Task: estimate the r²SCAN result for interstitial-type H defect near the boundary of non-crystalline La2O3 on non-crystalline SiO2 (1.6 Å deep in the a-La2O3 layer measured from interface 2, with bonds to 1 La and 1 O when charged +1, and to 4 La when charged -1) (remark: one site in one model; includes a wider rearrangement of the stack; not converged with the cell's size; its depth differs with its charge; the same calculation in HSE06 missed its lab check).
Answer: thermodynamic transition level ε(+1/-1) relative to the valence band maximum of amorphous La2O3 2.46 eV